Computed values

crystal  symmetry  case  method  remark  result
beta-HfMo2O8  C2/c  at 300 K  DFT (r2SCAN)  -  lattice contribution to the thermal conductivity parallel to a 2.6 W/(m·K); lattice thermal conductivity along the b axis 1.9 W/(m·K); LTC along the c-axis 2.6 W/(m·K)
double perovskite IrNd₂NaO₆  -  for T = 300 K  DFT (r2SCAN)  -  lattice contribution to the thermal conductivity parallel to a 2.8 W/(m·K); lattice thermal conductivity along the b axis 3.3 W/(m·K); LTC along the c-axis 2.9 W/(m·K)
rhombohedral InAuS₂  No. 166  for T = 300 K  DFT (r2SCAN)  -  lattice thermal conductivity 10 W/(m·K); lattice thermal conductivity κ_pure of isotopically pure material 10 W/(m·K); polycrystalline lattice thermal conductivity (100 nm grain size) 5.3 W/(m·K); phonon thermal diffusivity Dph 6.4 mm²/s; isochoric volumetric heat capacity 1.59 MJ/(m³ K); heat-capacity-weighted anharmonic linewidth (% of frequency) 1.6
trigonal AuNiAgF₆  No. 163  for T = 300 K  r2SCAN+U  -  lattice thermal conductivity 1.6 W/(m·K); lattice thermal conductivity κ_pure of isotopically pure material 1.6 W/(m·K); polycrystalline lattice thermal conductivity (100 nm grain size) 1.4 W/(m·K); phonon thermal diffusivity Dph 0.63 mm²/s; isochoric volumetric heat capacity 2.59 MJ/(m³ K); heat-capacity-weighted anharmonic linewidth (% of frequency) 4.0
tetragonal Bi₂RuNiZr₂  No. 122  for T = 600 K  DFT (r2SCAN)  -  lattice contribution to the thermal conductivity parallel to a 5.0 W/(m·K); lattice thermal conductivity along the b axis 5.0 W/(m·K); LTC along the c-axis 4.7 W/(m·K)
NASICON-type KSn₂P₃O₁₂  -  for T = 600 K  DFT (r2SCAN)  -  lattice thermal conductivity 1.1 W/(m·K); lattice thermal conductivity κ_pure of isotopically pure material 1.1 W/(m·K); polycrystalline lattice thermal conductivity (100 nm grain size) 1.1 W/(m·K); phonon thermal diffusivity Dph 0.41 mm²/s; isochoric volumetric heat capacity 2.70 MJ/(m³ K); heat-capacity-weighted anharmonic linewidth (% of frequency) 7.6
triclinic As₂Te₃O₁₁  No. 2  for T = 300 K  r2SCAN+rVV10  -  lattice contribution to the thermal conductivity parallel to a 4.7 W/(m·K); lattice thermal conductivity along the b axis 2.5 W/(m·K); LTC along the c-axis 3.2 W/(m·K)
monoclinic CaAu₂S₄O₁₆  No. 12  for T = 600 K  DFT (r2SCAN)  -  lattice thermal conductivity 1.4 W/(m·K); lattice thermal conductivity κ_pure of isotopically pure material 1.4 W/(m·K); polycrystalline lattice thermal conductivity (100 nm grain size) 1.3 W/(m·K); phonon thermal diffusivity Dph 0.56 mm²/s; isochoric volumetric heat capacity 2.47 MJ/(m³ K); heat-capacity-weighted anharmonic linewidth (% of frequency) 4.8
Na2PtO2  Immm  at 600 K  DFT (r2SCAN)  -  lattice thermal conductivity 9.0 W/(m·K); lattice thermal conductivity κ_pure of isotopically pure material 9.1 W/(m·K); polycrystalline lattice thermal conductivity (100 nm grain size) 7.2 W/(m·K); phonon thermal diffusivity Dph 3.1 mm²/s; isochoric volumetric heat capacity 2.91 MJ/(m³ K); heat-capacity-weighted anharmonic linewidth (% of frequency) 3.7
monoclinic In₂CaBa₂As₄  No. 12  for T = 300 K  r2SCAN+rVV10  -  lattice thermal conductivity 1.6 W/(m·K); lattice thermal conductivity κ_pure of isotopically pure material 1.6 W/(m·K); polycrystalline lattice thermal conductivity (100 nm grain size) 1.1 W/(m·K); phonon thermal diffusivity Dph 1.1 mm²/s; isochoric volumetric heat capacity 1.40 MJ/(m³ K); heat-capacity-weighted anharmonic linewidth (% of frequency) 2.8
Ba2AlRuO6  Fm-3m  at 600 K  DFT (r2SCAN)  -  lattice thermal conductivity 4.2 W/(m·K); lattice thermal conductivity κ_pure of isotopically pure material 4.2 W/(m·K); polycrystalline lattice thermal conductivity (100 nm grain size) 3.2 W/(m·K); phonon thermal diffusivity Dph 1.3 mm²/s; isochoric volumetric heat capacity 3.17 MJ/(m³ K); heat-capacity-weighted anharmonic linewidth (% of frequency) 5.4
Ba2CaSe3  P-3m1  at 300 K  r2SCAN+rVV10  -  lattice thermal conductivity 3.9 W/(m·K); lattice thermal conductivity κ_pure of isotopically pure material 4.0 W/(m·K); polycrystalline lattice thermal conductivity (100 nm grain size) 2.8 W/(m·K); phonon thermal diffusivity Dph 3.2 mm²/s; isochoric volumetric heat capacity 1.24 MJ/(m³ K); heat-capacity-weighted anharmonic linewidth (% of frequency) 1.2
MnGaSe3  Cmc21  at 300 K  r2SCAN+rVV10  metallic, and in good metals electrons carry most of the heat; the lattice part leaves out scattering by electrons, so may be too high  lattice thermal conductivity 3.8 W/(m·K); lattice thermal conductivity κ_pure of isotopically pure material 3.8 W/(m·K); polycrystalline lattice thermal conductivity (100 nm grain size) 2.7 W/(m·K); phonon thermal diffusivity Dph 2.2 mm²/s; isochoric volumetric heat capacity 1.72 MJ/(m³ K); heat-capacity-weighted anharmonic linewidth (% of frequency) 1.5
tetragonal In₅CuSe₄S₄  No. 111  for T = 600 K  r2SCAN+rVV10  -  lattice thermal conductivity 1.6 W/(m·K); lattice thermal conductivity κ_pure of isotopically pure material 1.6 W/(m·K); polycrystalline lattice thermal conductivity (100 nm grain size) 1.2 W/(m·K); phonon thermal diffusivity Dph 1.0 mm²/s; isochoric volumetric heat capacity 1.58 MJ/(m³ K); heat-capacity-weighted anharmonic linewidth (% of frequency) 4.1
tetragonal CrLaBaO₄  No. 107  for T = 300 K  r2SCAN+U  -  lattice thermal conductivity 4.0 W/(m·K); lattice thermal conductivity κ_pure of isotopically pure material 4.0 W/(m·K); polycrystalline lattice thermal conductivity (100 nm grain size) 2.8 W/(m·K); phonon thermal diffusivity Dph 1.7 mm²/s; isochoric volumetric heat capacity 2.43 MJ/(m³ K); heat-capacity-weighted anharmonic linewidth (% of frequency) 3.7
monoclinic TaON  No. 12  for T = 300 K  DFT (r2SCAN)  -  lattice thermal conductivity 8.7 W/(m·K); lattice thermal conductivity κ_pure of isotopically pure material 8.7 W/(m·K); polycrystalline lattice thermal conductivity (100 nm grain size) 5.4 W/(m·K); phonon thermal diffusivity Dph 3.8 mm²/s; isochoric volumetric heat capacity 2.29 MJ/(m³ K); heat-capacity-weighted anharmonic linewidth (% of frequency) 1.9
monoclinic GeSi₂As₃  No. 12  for T = 600 K  r2SCAN+rVV10  -  lattice thermal conductivity 9.3 W/(m·K); lattice thermal conductivity κ_pure of isotopically pure material 9.4 W/(m·K); polycrystalline lattice thermal conductivity (100 nm grain size) 5.3 W/(m·K); phonon thermal diffusivity Dph 5.4 mm²/s; isochoric volumetric heat capacity 1.73 MJ/(m³ K); heat-capacity-weighted anharmonic linewidth (% of frequency) 0.99
spinel Cr₂CdSe₄  -  for T = 600 K  DFT (r2SCAN)  -  lattice thermal conductivity 3.9 W/(m·K); lattice thermal conductivity κ_pure of isotopically pure material 4.0 W/(m·K); polycrystalline lattice thermal conductivity (100 nm grain size) 2.4 W/(m·K); phonon thermal diffusivity Dph 2.2 mm²/s; isochoric volumetric heat capacity 1.81 MJ/(m³ K); heat-capacity-weighted anharmonic linewidth (% of frequency) 1.8
tetragonal In₂Ba₃O₆  No. 139  for T = 300 K  DFT (r2SCAN)  -  lattice contribution to the thermal conductivity parallel to a 2.7 W/(m·K); lattice thermal conductivity along the b axis 2.7 W/(m·K); LTC along the c-axis 1.9 W/(m·K)
MgGeB2O6  C2/c  at 600 K  DFT (r2SCAN)  -  lattice thermal conductivity 6.7 W/(m·K); lattice thermal conductivity κ_pure of isotopically pure material 6.8 W/(m·K); polycrystalline lattice thermal conductivity (100 nm grain size) 4.9 W/(m·K); phonon thermal diffusivity Dph 1.7 mm²/s; isochoric volumetric heat capacity 4.01 MJ/(m³ K); heat-capacity-weighted anharmonic linewidth (% of frequency) 3.3
monoclinic CoTi₂O₁₀P₂  No. 14  for T = 600 K  r2SCAN+U  -  lattice contribution to the thermal conductivity parallel to a 3.0 W/(m·K); lattice thermal conductivity along the b axis 2.5 W/(m·K); LTC along the c-axis 2.7 W/(m·K)
monoclinic CuYS₂  No. 10  for T = 300 K  DFT (r2SCAN)  -  lattice thermal conductivity 2.4 W/(m·K); lattice thermal conductivity κ_pure of isotopically pure material 2.5 W/(m·K); polycrystalline lattice thermal conductivity (100 nm grain size) 1.6 W/(m·K); phonon thermal diffusivity Dph 1.3 mm²/s; isochoric volumetric heat capacity 1.87 MJ/(m³ K); heat-capacity-weighted anharmonic linewidth (% of frequency) 3.9
monoclinic PaNa₅S₅  No. 12  for T = 300 K  DFT (r2SCAN)  -  lattice thermal conductivity 3.1 W/(m·K); lattice thermal conductivity κ_pure of isotopically pure material 3.1 W/(m·K); polycrystalline lattice thermal conductivity (100 nm grain size) 2.1 W/(m·K); phonon thermal diffusivity Dph 2.0 mm²/s; isochoric volumetric heat capacity 1.57 MJ/(m³ K); heat-capacity-weighted anharmonic linewidth (% of frequency) 2.7
ZnTiNb2O8  P2  at 300 K  DFT (r2SCAN)  -  lattice contribution to the thermal conductivity parallel to a 3.4 W/(m·K); lattice thermal conductivity along the b axis 1.9 W/(m·K); LTC along the c-axis 4.5 W/(m·K)